First-principles data

Q: What does PBEsol give for ZrSiGe₂ [R3m, no. 160] (remark: doubtful: the gap is so narrow that the bands may be crossed or inverted)?
A: The calculated energy gap is 0.05 eV.